When IrRh6Zn (P4/mmm) is calculated with LDA (remark: doubtful: the average over energy may be far from the value at the Fermi level itself, and can even change the other way), the density of states within about 0.2 eV of the Fermi energy is 0.988 states/eV per atom.
When Co2Al3 (P-3m1) is calculated with PBEsol, the density of states within about 0.2 eV of the Fermi energy is 0.792 states/eV per atom.
We ran WC on NbRuN (P4/nmm) and found that its density of states within about 0.2 eV of the Fermi energy is 0.715 states/eV per atom.
When Ca5Au4Mg (P4/mmm) (+1.2% uniaxial strain along [001]) is calculated with SOGGA, the density of states within about 0.2 eV of the Fermi energy is 0.660 states/eV per atom, the strain-induced change in total energy is 0.384 meV per atom and the axial stress under uniaxial loading (tensile positive) is 0.386 GPa.
We ran LAK on PtPd2Ga (P4/mmm) and found that its density of states within about 0.2 eV of the Fermi energy is 0.869 states/eV per atom and its mean Fermi speed is 3.356 10⁵ m/s.
We ran PBEsol on La2Ni4CuSi3 (P-4m2) and found that its density of states within about 0.2 eV of the Fermi energy is 0.707 states/eV per atom.
When tetragonal TiIr (+3.6% shear strain between [001] and [100]) is calculated with HSE06, the density of states within about 0.2 eV of the Fermi energy is 0.588 states/eV per atom, the mean Fermi speed is 5.734 10⁵ m/s, the strain-induced change in total energy is 4.517 meV per atom and the tangential stress is 2.885 GPa.
We ran rev-vdW-DF2 on SnIrSSe3 (Pm) and found that its density of states within about 0.2 eV of the Fermi energy is 0.452 states/eV per atom.
When Mo3Au2 (I4/mmm) is calculated with HSE06, the density of states within about 0.2 eV of the Fermi energy is 0.432 states/eV per atom, the modulus of rigidity (Hill average) is 74.01 GPa, the E_Hill is 195.8 GPa, the C11 is 240.4 GPa, the C12 is 176.4 GPa and the C13 is 134.3 GPa.
We ran PBEsol on Hf4Mo (Fmmm) and found that its density of states within about 0.2 eV of the Fermi energy is 1.387 states/eV per atom and its total-energy difference E − E_R-3m is 91.14 meV per atom.
We ran vdW-DF-cx on Fe3Ni (P63/mmc) (at 8 GPa) and found that its density of states within about 0.2 eV of the Fermi energy is 1.725 states/eV per atom, its spin polarization near the Fermi level is 55.23 % and its maximum atom-resolved spin moment is 0.816 Bohr magnetons.
When MoPt (Pmma) (+1% uniaxial strain along [100], other dimensions held) is calculated with MS0, the density of states within about 0.2 eV of the Fermi energy is 0.612 states/eV per atom, the mean Fermi speed is 4.178 10⁵ m/s, the strain-induced change in total energy is 2.773 meV per atom and the axial stress under uniaxial loading (tensile positive) is 6.077 GPa.
When ZrCd2Sb (I-4m2) is calculated with HSE06, the density of states within about 0.2 eV of the Fermi energy is 0.369 states/eV per atom and the mean Fermi speed is 5.379 10⁵ m/s.
We ran r²SCAN+rVV10 on Ni3Se4 (C2/m) (on the lattice of Pd3Se4) and found that its density of states within about 0.2 eV of the Fermi energy is 0.699 states/eV per atom.
When Fe6TlGe (P4/mmm) is calculated with HSE06 (remark: doubtful: it relaxed to a cell whose proportions differ from the given one's by over 8%), the density of states within about 0.2 eV of the Fermi energy is 0.350 states/eV per atom, the spin polarization near the Fermi level is -26.77 % and the maximum atom-resolved spin moment is 3.129 Bohr magnetons.
When Li3NiH6 (C2/m) is calculated with PBEsol (remark: doubtful: it relaxed to a cell whose proportions differ from the given one's by over 8%), the density of states within about 0.2 eV of the Fermi energy is 0.163 states/eV per atom.
When ScTi2In3 (Cmmm) (on the lattice of ScZr2In3) is calculated with PBEsol, the density of states within about 0.2 eV of the Fermi energy is 1.116 states/eV per atom.
We ran HSE06 on SbAl3N2P2 (P3m1) and found that its density of states within about 0.2 eV of the Fermi energy is 0.143 states/eV per atom.
We ran PBEsol on TiSi3VC5 (P3m1) and found that its density of states within about 0.2 eV of the Fermi energy is 0.346 states/eV per atom.
We ran LDA on Sn3Te4 (R-3m) and found that its density of states within about 0.2 eV of the Fermi energy is 0.239 states/eV per atom.
We ran OFR2 on SrPdCuGe2 (I-4m2) and found that its density of states within about 0.2 eV of the Fermi energy is 0.474 states/eV per atom.
We ran LAK on RhPd (I41/amd) (+3% uniaxial strain along [001]) and found that its density of states within about 0.2 eV of the Fermi energy is 1.660 states/eV per atom and its mean Fermi speed is 3.073 10⁵ m/s.
We ran r2SCAN on Ti2V2CN3 (Cmmm) (+2.4% uniaxial strain along [001]) and found that its density of states within about 0.2 eV of the Fermi energy is 0.480 states/eV per atom, its strain-induced change in total energy is 7.394 meV per atom and its axial stress under uniaxial loading (tensile positive) is 11.16 GPa.
When ZrIr7 (Fm-3m) (+2% uniaxial strain along [110]) is calculated with LAK, the density of states within about 0.2 eV of the Fermi energy is 0.688 states/eV per atom.